First-principles data

Mg4Pd3In (P4/mmm), neutral In vacancy, 32-atom cell, from the pure elements; HSE06 (remark: doubtful: it includes the strain energy of another functional's geometry); formation energy E_f 0.40 eV
Sc3Hf3MnSe2 (scandium hafnium manganese selenide) (#189); PBEsol+DMFT; largest long-lived d-shell local moment in the paramagnetic state 0.472 μB; largest instantaneous d-shell moment m_inst 1.953 μB; QP mass enhancement 1.131
C54-TiSi2, Mg_Ti, dopant: Mg, 25%; HSE06 (remark: doubtful: the average over energy may be far from the value at the Fermi level itself, and can even change the other way); near-Fermi-level density of states (DOS, window half-width ≈ 0.4 eV) 0.266 states/eV per atom
PbFe2HfO6 (Amm2); PBEsol+DMFT (remark: not the ground state); largest long-lived d-shell local moment in the paramagnetic state 4.690 μB; largest instantaneous d-shell moment m_inst 4.719 μB
LaTiGe (P4/nmm); PBEsol+DMFT; theoretical band gap 0.00 eV
SrAu2Ge2 (strontium gold germanide) (#67), As_Ge (4-fold site), 1 of 12 replaced; r2SCAN; cell length a 6.334 Å; b lattice parameter 6.387 Å; unit cell dimension c 10.67 Å; mean dopant-site bond length (CN = 4) 2.686 Å; relative variation of the volume per atom 0.289 %
lacroixite (NaAlPO4F), Ge_P, 1 of 4 replaced; LDA; net μ_spin per cell 1 μB; maximum site-projected spin moment 0.345 μB
Mg2CdZn2Se5 (magnesium cadmium zinc selenide) (#119), neutral V_Se (next to 2 Cd and 2 Zn), 30-atom cell, chemical potentials of the pure elements; OFR2 (remark: doubtful: it includes the strain energy of another functional's geometry); formation energy E_f 3.03 eV